crystal & space group & system & theory & remark & formation energy [eV/atom] & experiment \\
\hline
1T-rhodium ditelluride & P$\bar{3}$m1 & - & r²SCAN+rVV10 & doubtful: it includes the strain energy of another functional's geometry & -0.43 & - \\
CuNiSn2 & P-3m1 & - & PET-OMat-S (machine-learned potential) & - & -0.14 & - \\
cubic lead titanium oxide & Pm$\bar{3}$m & Pmmm initial structure & WC & doubtful: it includes the strain energy of another functional's geometry & -2.37 & PbTiO3 (tetragonal, P4mm): formation enthalpy = -1145.2 kJ/mol, or -2.3738 eV/atom (298 K) \\
MgZnO$_2$ & P3m1 & - & revPBE & doubtful: it includes the strain energy of another functional's geometry & -1.91 & - \\
AuAsSn$_2$O$_6$ & Pmm2 & - & WC & doubtful: it includes the strain energy of another functional's geometry & -0.92 & - \\
Au$_2$Cu$_2$SnSb & I4mm & - & PBE & doubtful: it includes the strain energy of another functional's geometry & -0.04 & - \\
CrNbC$_2$ & R$\bar{3}$m & - & PBE & - & -0.22 & - \\
ZnHgF3 & R-3c & - & SevenNet-l3i5 (machine-learned potential) & - & -1.75 & - \\
PbSiC$_2$ & Pmm2 & - & PET-MAD-S 1.6 (machine-learned potential) & doubtful: it includes the strain energy of another functional's geometry & 0.90 & - \\
Pb$_3$Zn$_2$S$_3$Se$_2$ & R3m & - & revTPSS & doubtful: it includes the strain energy of another functional's geometry & -0.41 & - \\
MgNi$_{11}$O$_{16}$ & C222 & - & PBE+U & - & -1.15 & - \\
Mn$_2$PtPdNi$_4$ & Pmmm & - & LDA & doubtful: it includes the strain energy of another functional's geometry & -0.07 & - \\